gaseous Re(O)Me⁻, quartet, anion of: methyloxorhenium
functional: B2GP-PLYP-D3(BJ)//ωB97X-D3(BJ)
remark: a ground state's spin is unsure
ΔE_elec (doublet − quartet): -0.04 eV